| Crystal | Case | Method | Remark | Infrared intensity (per cell, summed over both in-plane directions) [km/mol] |
|---|---|---|---|---|
| α-cristobalite SiO2(101) with 4.9 single silanols per nm² | band of the rock of SiH3 bonded to O (2 modes per cell) at the reacting site after the step O-H* + SiH3(NiPr2) → O-SiH3* + HNiPr2, 1.6 nm² cell | PBEsol | not checked against measurements; another conformer than in r2SCAN+rVV10; the product may have lower forms; less sure, as it couples to atoms that were held; rough, from few k-points | 220 |